First-principles data

compound & system & method & average number of bonds anchoring the adsorbate to the surface [per molecule] & mean bond length between adsorbate S and surface Ru [Å] \\
\hline
pristine (0001) facet of Ru & ordered monolayer of the thiol C7H8S (R-SH → RS* + ½ H2, R = benzyl), surface density 3.97 molecules per nm², 2 in each cell & rev-vdW-DF2 & 3 & 2.33 \\